When CO2 (space group P42/mnm) (at 4 GPa) is calculated with PBE (remark: doubtful: it includes the strain energy of another functional's geometry), the enthalpy relative to the P41212 structure is 998.4 meV/atom.